Simulation summary

1. (101) surface of α-cristobalite SiO2 with 4.9 Q³ silanols/nm², band of the O-H stretch of OH bonded to Hf and Si (one mode per cell) at the reacting site after the step O-Hf(NEtMe)(OH)2* + H2O → O-Hf(OH)3* + HNEtMe (earlier: Hf(NEtMe)4 binds at O-H and loses NEtMe as HNEtMe, then H2O replaces the grafted group's NEtMe with OH, releasing HNEtMe (twice)), 1.6 nm² surface cell: rev-vdW-DF2 (remark: such values missed their lab check in r2SCAN+rVV10; the product may have lower forms) band position (harmonic approximation) 3574 cm⁻¹